[r2SCAN+U+rVV10] Tl2VBr5Cl (space group I4mm): hole effective mass in the ab plane = 1.4 m₀, c-axis hole mass mh,c = 1.0 m₀
[r²SCAN] KCu(CO3)F (space group Pmc2_1): hole effective mass along the b axis = 1.3 m₀, c-axis hole mass mh,c = 2.5 m₀, mh* along a = 2.9 m₀